Simulation summary

The recoil ejection of Cu from the surface of initially bare Cu(111), then modified (added O: 4.6 per nm²) (kick along the outward normal to the Cu atom, which has 9 Cu-Cu and 1 Cu-O bonds to the surface and lies 1.10 Å below the highest atom, 0.66 nm² cell at 0 K, one trajectory after a recoil of 6.947 eV) was studied in r²SCAN molecular dynamics, where its force pulling the Cu back (at 104.3 fs) equals 1.90 eV/Å and its force pulling the Cu back (at 134.3 fs) equals 1.38 eV/Å.